DFT results

When the reaction Ru(CH2CHCH2)2(cod)(g) + 14 (CH3)2NNH2(g) → Ru(s) + 14 CH3NCH2(g) + 14 HCN(g) + 25 H2(g) (cod: 1,5-cyclooctadiene) is calculated with RPBE//rev-vdW-DF2 (remark: this method missed its lab check, putting depositions too far uphill), the electronic energy of reaction is 19.37 eV, the reaction Gibbs energy at 200 °C with all gaseous species at partial pressures of 1 bar is -14.42 eV, the reaction Gibbs energy at 300 °C with all gaseous species at partial pressures of 1 bar is -19.97 eV and the reaction Gibbs energy at 400 °C with all gaseous species at partial pressures of 1 bar is -25.60 eV. When the reaction Mo(acac)3(g) + 9/2 CH3CH2OH(g) → Mo(s) + 21/2 CH3CHO(g) + 3/2 C2H4(g) (acac: acetylacetonate) is calculated with r²SCAN+rVV10//rev-vdW-DF2 (remark: this method missed its lab check, putting depositions too far uphill), the electronic energy of reaction is 8.63 eV, the reaction Gibbs energy at 200 °C with all gaseous species at partial pressures of 1 bar is 2.20 eV, the reaction Gibbs energy at 300 °C with all gaseous species at partial pressures of 1 bar is 1.05 eV and the reaction Gibbs energy at 400 °C with all gaseous species at partial pressures of 1 bar is -0.09 eV.